r2SCAN-D4/SMD//B3LYP-D4 predicts that AlCl2(H2O)–PH2 + H3O⁺(aq) (Al–P acid hydrolysis, AlP cluster model) (microsolvated by 3 additional H2O, c(etchant) = 1 mol/L, bond hydrolysis) (remark: this method missed its lab check; the change with temperature is unreliable; the metal has fewer neighbors than in many solids, so may react far more easily than its film; the metal may hold too few waters; ωB97M-V's barriers on metals are below measured ones) has a decadic logarithm of the Eyring–Polanyi rate per bond in s⁻¹ at 80 °C with etchant at 1 mol dm⁻³ of 7.5 and a decadic logarithm of the Eyring–Polanyi rate per bond in s⁻¹ at 160 °C with etchant at 1 mol dm⁻³ of 6.5.
r2SCAN molecular dynamics gives the recoil ejection of F from the surface of p(2×2)-reconstructed Ge(100) slab (initially adsorbate-free, tilted dimers) with HF added at an areal density of 4.7 nm⁻² (outward normal impulse on an outermost fluorine atom bound to 1 surface germanium atom, 1.28 nm² simulation cell at 0 K) (remark: not checked against measurements) an estimated outward translational energy of the desorbed F atom after a recoil of 5.554 eV of 0.17 eV and an estimated outward translational energy of the desorbed F atom after a recoil of 7.558 eV of 2.24 eV.
LDA on r2SCAN+rVV10 geometries gives a Pca2_1 Hf0.5Zr0.5O2 (001) slab in vacuum (6 cation layers) (each surface takes up 2 H2O per 26 Å² cell, polar direction c, Hf and Zr ordered in alternate layers, face polarities refer to the film as cut) (remark: not checked against measurements; the film left that phase as it relaxed, and what it became depends on the search; sensitive to the arrangement of H) a vacuum level step across the film (positive-polarization side minus negative-polarization side) of -0.44 eV.
RPBE//rev-vdW-DF2 predicts that the reaction Rh(EtCp)(chd)* → Rh(chd)* + (EtCp)* on Rh(211) precovered with 1.1 (EtCp) per nm² (1.78 nm² cell, chd: 1,3-cyclohexadiene) (remark: DFT didn't follow the whole path) has a saddle-point energy with respect to the gaseous reactant of 0.21 eV.
r2SCAN molecular dynamics gives one impact of a neutral 25 eV Xe atom on dimerized Si(100) (2×1) with a single F chemisorbed on every dimer atom (polar angle 0°, aim 0.1 Å from highest Si, trajectory clearing F at 1.5 Å above the top by 0.59 Å and Si at the top by 0.10 Å, T_slab = 0 K, depth origin at the host's highest atom, positive downward) (remark: one trajectory, not a mean) a potential energy change at 1.3 fs of -0.01 eV, a potential energy change at 11.6 fs of 0.07 eV, a potential energy change at 22.4 fs of 0.91 eV, a potential energy change at 33.6 fs of 3.92 eV, a potential energy change at 36.1 fs of 4.33 eV and a potential energy change at 46.2 fs of 2.95 eV.
HISS gives C on N's site with added H near the interface of Al2O3 on GaN(0001) (1.5 Å into the GaN from its (0001) gallium-face interface with Al2O3 (interface 1)) (remark: one site in one model; a metastable level in HSE06; its depth differs with its charge; the same calculation in HSE06 missed its lab check) an E_t − E_v (+1/0), GaN of 0.69 eV.
HSE06+D3(BJ)//r2SCAN+rVV10 gives Mn_2 cluster on monolayer MoSe2 (lowest-energy isomer identified, without surface reaction) (remark: the same calculation in r2SCAN+rVV10 missed its lab check; rests on an intact structure that is metastable against reacting with the surface) a per-atom dissociation energy of the supported cluster into isolated adatoms of 0.25 eV, a reaction energy for cluster(N) → cluster(N−1) + isolated adatom, all adsorbed of 0.49 eV and a binding energy per atom relative to free atoms (positive = bound) of 1.04 eV.
B3LYP-D4/C-PCM predicts that the aqueous cleavage of the Si-Ge bond of Si(OH)F2-GeH3 (a cluster model of SiGe) by OH⁻ (3 further explicit waters, etchant at 1 mol/L, associative path) (remark: this method missed its lab check; ωB97M-V's barriers for Ge and SiGe are far above those from measured etch rates) has a G(top) − G(bottom) at 25 °C for the two points that set the ωB97M-V barrier of 56.1 kJ/mol.
HSE06-D3(BJ)//r2SCAN+rVV10 gives the reaction O-H* + GeCl4 + H2O → O-GeCl3* + HCl + H2O (first ligand exchange) on α-cristobalite SiO2(101) with 4.9 single silanols per nm² (1.63 nm² cell) (remark: r2SCAN+rVV10 missed its lab check on barriers; a higher saddle may lie on the way; a lower path may exist) a forward barrier from the adsorbed state of 0.75 eV, a TS energy relative to isolated reactants of -0.54 eV, a backward barrier from an intermediate of 0.37 eV and an effective barrier with desorption included (largest climb from any state to a later one along the reaction path) of 1.28 eV.
ωB97M-V/SMD//B3LYP-D4 predicts that Zr-N cleavage by aqueous OH⁻ etchant on surface-oxidized Zr nitride (surface cluster model ZrF3-NHZr(OH)3) (microsolvated by 3 additional H2O, c(etchant) = 1 mol/L, bond hydrolysis) (remark: this method missed its lab check; includes the metal's uptake of water; the metal may hold too few waters; forms with a further bridge, which can be much lower, were left out) has a reactant complex (RC) electronic energy relative to infinitely separated reactants of -312.0 kJ/mol.
DFT-r2SCAN gives silver substituting for cerium in ceria (cerium dioxide) (Fm-3m) (remark: this charge state isn't settled) a Bader charge of the Ag atom in charge state +5 of 1.26 e.
HSE06 ΔSCF on r2SCAN+rVV10 geometries gives a surface In atom (bonded to 5 O, and to Cl of the adsorbate; 1.1 Å below the adsorbate-free surface's top heavy atom; one of 3 alike) beside reacted HfCl4 (split into Cl3Hf (on In and O) and Cl (on In)) on clean bixbyite In2O3(111) surface (adsorbed at an areal density of 0.56/nm²) (remark: its lab check passed, but had no case like this; its calibration, in a metal, may not carry over; other products may be lower) an In 3d5/2 BE (vs. E_vac of the adsorbate-free surface, one-point calibration to experiment) of 449.85 eV.
r2SCAN+rVV10 gives the band of the antisymmetric Zn-O stretch of O bonded to Mo and three Zn (the lower in wavenumber of 2 such; one mode per cell) at the reacting site after the step MoO2Cl2 → MoO2Cl* + Cl* on bare wurtzite ZnO(10-10) (1.3 nm² cell) (remark: such values missed their lab check in r2SCAN+rVV10; the product may have lower forms; less sure, as it couples to atoms that were held) a harmonic vibrational frequency of 430 1/cm.
DFT-r2SCAN predicts that O_i near the SiO2/Si0.75Ge0.25(001) interface, Si0.75Ge0.25 strained to Si (1.7 Å from interface 1 inside Si0.75Ge0.25, charge-dependent bonding: 3 Si at +2, 2 Si at 0) (remark: one site in one model; shallow levels aren't counted) has a stable charge state for E_F from E_V to E_C in Si0.75Ge0.25 of 0.00 e.
r2SCAN+rVV10//rev-vdW-DF2 predicts that WF6 (g) + 6 Al(CH3)3 (g) = W (s) + 6 Al(CH3)2F (g) + 3 C2H6 (g) (remark: this method missed its lab check, putting depositions too far uphill) has a ZPE-uncorrected reaction energy (electronic energies only) of -7.70 eV, a Gibbs free energy of reaction at 200 °C and 1 bar partial pressure of each gas of -8.48 eV, a Gibbs free energy of reaction at 300 °C and 1 bar partial pressure of each gas of -8.69 eV and a Gibbs free energy of reaction at 400 °C and 1 bar partial pressure of each gas of -8.89 eV.
LAK on r2SCAN+rVV10 geometries predicts that S-doped 2H-MoSe2 (P63/mmc, 6.25% of Se sites substituted, 2.0×10²¹ cm⁻³) (periodically doped bulk layered solid, neutral dopants, cell held at the pristine r2SCAN+rVV10 size and shape, no spin-orbit interaction) (remark: not checked against measurements) has a ratio of free-carrier concentration in the host bands to dopant concentration of 0.00.